DFT results

With RPBE, we obtain for lattice diffusion of Si in Ir (remark: the same calculation in r2SCAN missed its lab check) a substitutional Si energy relative to the most stable Si site there of 0.00 eV and a relative energy of the substitutional Si–vacancy pair on Ir sites, referenced to the most stable Si state there of 1.41 eV.

Calculations on interfacial diffusion of Si at the Mo(110)/TiN(111) coincidence interface with Ti-terminated TiN (14:13 heterointerface supercell, azimuthal angle 0.8°, misfit strain of 0.2% and -2.7% accommodated in TiN) with RPBE (remark: the same calculation in r2SCAN missed its lab check; an idealized interface) yield a substitutional Si energy relative to the most stable Si site there of 0.00 eV, a relative energy of the substitutional Si–vacancy pair on Mo sites, referenced to the most stable Si state there of 2.36 eV and a ΔE_int for Si (interstitial or interstitialcy, relative to the most stable Si state there) of 2.40 eV.